Simulation summary

r²SCAN gives an O atom (bonded to 2 In and 1 Ga; 3.58 Å from the defect) at an O vacancy (charge +2; the missing O was bonded to 2 In and 1 Zn; nearest metals In at 1.9 Å, In at 2.3 Å, Zn at 2.4 Å, Ga at 3.4 Å and Ga at 3.5 Å) in amorphous InGaZnO4 (remark: not checked against measurements; a learned potential made the glass; includes a lasting rearrangement of the glass; without the cell's charged background, about 0.2 eV higher per unit of positive charge; with the core hole its sign may differ) an initial-state O 1s core-level shift (CLS) from the mean O binding energy in the defect-free film of -0.49 eV and a change in the atom's initial-state O 1s binding energy on introducing the defect of 0.15 eV.